one Mo atom on free-standing monolayer h-BN with a four-atom hole (one N and its three neighbours)
functional: HSE06+rVV10 on r²SCAN+rVV10 geometries
remark: the same calculation in r2SCAN+rVV10 missed its lab check
binding energy at the most stable site, relative to the free atom (positive = bound): 9.66 eV
energy of the most strongly bound site measured from the adatom state on the pristine sheet: -9.43 eV

one Na adatom on free-standing monolayer 1H-MoS$_2$ with a 21.8° pentagon-heptagon tilt boundary containing Mo-Mo bonds
functional: HSE06+rVV10 on r²SCAN+rVV10 geometries
remark: the same calculation in r2SCAN+rVV10 missed its lab check
binding energy at the most stable site, relative to the free atom (positive = bound): 3.06 eV
E$_{TS}$ (through-sheet penetration, free atom = 0): 1.53 eV
energy of the most strongly bound site measured from the adatom state on the pristine sheet: -1.60 eV
transition-state energy of through-layer migration, adatom on the pristine layer as reference: 3.00 eV

Mo (Im-3m), Ti-O pair (Ti on Mo's site and interstitial O), 108-site supercell, 1.87 Å apart, sharing 4 host neighbours, O beside 5 Mo
functional: PBEsol on rescaled r²SCAN geometries
remark: not checked against measurements
binding energy E$_b$ (positive values indicate an attractive interaction): 0.819 eV

one Ir atom on a free-standing trigonal-prismatic (1H) WS$_2$ monolayer lacking one S atom in the upper face and the S atom directly beneath it
functional: HSE06+rVV10 on r²SCAN+rVV10 geometries
remark: the same calculation in r2SCAN+rVV10 missed its lab check
binding energy at the most stable site, relative to the free atom (positive = bound): 5.29 eV
E$_{TS}$ (through-sheet penetration, free atom = 0): -2.89 eV
energy of the most strongly bound site measured from the adatom state on the pristine sheet: -2.60 eV
transition-state energy of through-layer migration, adatom on the pristine layer as reference: -0.21 eV

single Mo atom on freestanding pristine monolayer ZrS$_2$ in the 1T phase
functional: rev-vdW-DF2 on r²SCAN+rVV10 geometries
remark: the same calculation in r2SCAN+rVV10 missed its lab check; may not be converged
binding energy at the most stable site, relative to the free atom (positive = bound): 4.62 eV
E$_{TS}$ (through-sheet penetration, free atom = 0): -2.26 eV

lone Al atom on a free-standing 1H-MoS$_2$ sheet, one layer thick, with Re substituting for one Mo
functional: rev-vdW-DF2 on r²SCAN+rVV10 geometries
remark: the same calculation in r2SCAN+rVV10 missed its lab check
binding energy at the most stable site, relative to the free atom (positive = bound): 1.85 eV
E$_{TS}$ (through-sheet penetration, free atom = 0): 1.11 eV
energy of the most strongly bound site measured from the adatom state on the pristine sheet: -0.35 eV
transition-state energy of through-layer migration, adatom on the pristine layer as reference: 2.60 eV

isolated Ti atom on defective free-standing ML 1T-PtSe$_2$ (one V_Se, upper Se sublayer)
functional: RPBE on r²SCAN+rVV10 geometries
remark: the same calculation in r2SCAN+rVV10 missed its lab check; a lower state that displaces an atom of the sheet isn't counted
binding energy at the most stable site, relative to the free atom (positive = bound): 5.50 eV

Cu (Fm$\bar{3}$m, No. 225), F_Cu–P_Cu defect pair, cell with 108 lattice sites, actual separation 3.93 Å, nominal site separation 4.37 Å, 2 mutual host neighbours
functional: PBEsol on rescaled r²SCAN geometries
remark: the same calculation in r2SCAN missed its lab check on indium's pairs in Cu and Ag
binding energy E$_b$ (positive values indicate an attractive interaction): -0.013 eV